crystal, symmetry, functional, remark, E_form [eV atom⁻¹]
MgCd3O4, Pm-3m, PBE+D3(BJ), doubtful: it includes the strain energy of another functional's geometry, -1.41